DFT results

Task: estimate the ωB97M-V without VV10//ωB97X-D3(BJ) result for gaseous HfCpH2 (name: (cyclopentadienyl)dihydridohafnium).
Answer: dipole moment 2.40 D

Q: What does PBE0-D3(BJ) give for gaseous SiF3(NHEt)?
A: The dipole moment is 3.07 D, the HOMO energy is -7.79 eV, the calculated HOMO-LUMO gap is 7.40 eV, the zero-point energy is 243.8 kJ/mol, the standard entropy at 298 K is 388 J/(mol K) and the harmonic wavenumber of the strongest infrared band is 955 cm-1.

Task: estimate the PBE0-D3(BJ) result for gaseous [B(OEt)3]2.
Answer: dipole moment 0.11 D, HOMO energy -7.81 eV, calculated HOMO-LUMO gap 7.64 eV, zero-point energy 1152.3 kJ/mol, standard entropy at 298 K 729 J/(mol K) and harmonic wavenumber of the strongest infrared band 1465 cm-1

Q: What does PBE0-D3(BJ) give for gaseous Mo(OEt)5?
A: The dipole moment is 1.31 D, the HOMO energy is -5.50 eV, the calculated HOMO-LUMO gap is 3.50 eV, the zero-point energy is 925.9 kJ/mol, the standard entropy at 298 K is 672 J/(mol K) and the harmonic wavenumber of the strongest infrared band is 1092 cm-1.

Task: estimate the rev-vdW-DF2 result for gaseous AlBr3, the monomer of Al2Br6 (from the crystal with space group P21/c, 2 formula units per primitive cell).
Answer: dipole moment 0.00 D and lowest harmonic wavenumber 87 cm-1

Task: estimate the PBE0-D3(BJ) result for gaseous GeMe3(SiCl3).
Answer: dipole moment 3.01 D, HOMO energy -7.80 eV, calculated HOMO-LUMO gap 7.40 eV, zero-point energy 305.7 kJ/mol, standard entropy at 298 K 491 J/(mol K) and harmonic wavenumber of the strongest infrared band 569 cm-1

Q: What does ωB97X-D3(BJ) give for gaseous Zr(N(CH3)2)3(OSiH3)?
A: The dipole moment is 1.87 D.

Q: What does PBE0-D3(BJ) give for gaseous SiI3OH?
A: The dipole moment is 1.17 D, the HOMO energy is -7.61 eV, the calculated HOMO-LUMO gap is 5.59 eV, the zero-point energy is 45.4 kJ/mol and the standard entropy at 298 K is 408 J/(mol K).

Q: What does ωB97M-V without VV10//ωB97X-D3(BJ) give for gaseous Hf(NCO) (name: (isocyanato)hafnium)?
A: The dipole moment is 2.50 D.

Q: What does ωB97M-V without VV10//ωB97X-D3(BJ) give for gaseous SiH3(OPh) (name: (phenoxy)silane)?
A: The dipole moment is 0.62 D.

Task: estimate the PBE0-D3(BJ) result for gaseous Nb(OMe)5.
Answer: dipole moment 0.94 D, HOMO energy -7.63 eV, calculated HOMO-LUMO gap 6.63 eV, zero-point energy 549.4 kJ/mol, standard entropy at 298 K 574 J/(mol K) and harmonic wavenumber of the strongest infrared band 1137 cm-1

Task: estimate the ωB97M-V without VV10//ωB97X-D3(BJ) result for gaseous AlF2Cl (name: chlorodifluoroaluminium).
Answer: dipole moment 0.51 D

Task: estimate the ωB97X-V result for gaseous RuH(OH)F4 (remark: spin-contaminated; a species has a lower, rearranged form).
Answer: dipole moment 2.21 D

Q: What does PBE0-D3(BJ) give for gaseous SbMe2Ph?
A: The dipole moment is 0.70 D, the HOMO energy is -6.56 eV, the calculated HOMO-LUMO gap is 5.92 eV, the zero-point energy is 428.0 kJ/mol, the standard entropy at 298 K is 431 J/(mol K) and the harmonic wavenumber of the strongest infrared band is 746 cm-1.

Task: estimate the ωB97M-V without VV10//ωB97X-D3(BJ) result for gaseous ZrF(NMe2) (name: (dimethylamido)fluorozirconium) (remark: a ground state's spin is unsure).
Answer: dipole moment 2.96 D

Q: What does ωB97X-D3(BJ) give for gaseous RuH(C6H6)(OH)?
A: The dipole moment is 3.64 D.